| formula | space group | theory | enthalpy of formation [eV atom⁻¹] |
|---|---|---|---|
| lanthanum nickel rhodium phosphide La2NiRh4P3 | P-4m2 | r²SCAN | -1.06 |
| YTi2Nb intermetallic | P4/mmm | r²SCAN | 0.12 |
| YFe2As2 | I4/mmm | r²SCAN | -0.62 |
| europium niobium oxide Eu2Nb2O7 | C2/m | r²SCAN | -3.12 |
| Ga1 Ge1 Te2 Y4 | P2/m | r²SCAN+rVV10 | -1.25 |
| ytterbium scandium tantalum oxide Yb2ScTaO6 | P2_1/c | r²SCAN | -3.48 |
| Sr3In4Sn4 intermetallic | Immm | r²SCAN | -0.46 |
| scandium niobium antimonide ScNbSb | I4/mmm | r²SCAN | -0.71 |
| Pt5Ga3 | Pbam | r²SCAN | -0.59 |
| CaRh3GaSi | P-6m2 | r²SCAN | -0.83 |
| SrYAg2 intermetallic | P4/mmm | r²SCAN | -0.27 |
| thorium gold carbide Th3AuC | Cmcm | r²SCAN | -0.51 |
| gadolinium cobalt oxide GdCoO3 | Pnma | r²SCAN+U | -2.53 |
| YPt4Al intermetallic | Cmmm | r²SCAN | -1.07 |
| HfZrMnRh intermetallic | P4mm | r²SCAN | -0.49 |
| gadolinium yttrium boride GdYB8 | Cmmm | r²SCAN | -0.65 |